Simulation summary

The (11-20) surface of ZnSiN2 (space group R-3m) (8.5 Å film) was studied in HSE06@PBE, where its calculated band gap equals 2.48 eV.

Within DFT-PBEsol, the (11-20) surface of InAlAsSb (space group R3m) (7.8 Å film) is found to have a surface energy of 0.44 J/m2.